With r²SCAN+rVV10, we obtain for the reaction Hf(CF3COO)* + F* + CF3COOH(g) → Hf(CF3COO)2* + HF(g) at a top Hf atom (originally bonded to 6 F) on HfF4 (100) (1.52 nm² surface cell) (remark: not checked against measurements) an energy change on ligand uptake of -0.54 eV.
With HSE06 + Boltzmann transport with a constant mean free path, we obtain for NbNiB (No. 63) (at the r2SCAN equilibrium geometry, lattice constants ordered c < a < b) (remark: the same calculation in r2SCAN missed its lab check; the mean Hall coefficient's sign depends on the scattering that is assumed; so anisotropic that a polycrystal's value can lie far from the mean) an ordinary Hall effect (OHE) coefficient in a weak a-axis magnetic field at 295 K (negative for electrons) of -1.02 ×10⁻¹⁰ m³/C, a normal Hall coefficient at 295 K (low field along b, negative for n-type conduction) of 7.62 ×10⁻¹⁰ m³/C, a low-field ordinary RH (295 K, H ∥ c) of 1.08 ×10⁻¹⁰ m³/C and a direction-averaged ordinary low-field Hall coefficient RH at 295 K (negative for electrons) of 2.56 ×10⁻¹⁰ m³/C.